Formula; Symmetry; System; Method; Mean radial displacement of the defect's first coordination shell (positive outward) [Å]; Maximum host-atom displacement Δr_max [Å]
ScAg₂Zn; P4mm; neutral scandium vacancy defect (Vac_{Sc}), supercell of 32 atoms; r2SCAN; -0.050; 0.165